bare TiN(100) versus amorphous SiO2 with 4.1 OH per nm², initial uptake of bis(N,N'-diisopropylacetamidinato)manganese with no inhibitor, precursor partial pressure 10 Pa by transition-state theory on r2SCAN+rVV10 (no better than guessing on published processes) (remark: this method missed its lab check on sticking probabilities; first steps on ideal surfaces, not a film's selectivity; one patch of a glass that a learned potential made; the limits are for a further step that takes 1 s or no time; the slab has a lower form; this approach missed its lab check on selectivity; uptake on SiO2 may be too high; uptake on TiN(100) may be too high) -> lower limit of log10 of the uptake rate on TiN(100) over that on SiO2 at 350 °C -1.9, log10 of the TiN(100)/SiO2 uptake rate ratio, upper limit, at 350 °C 0.0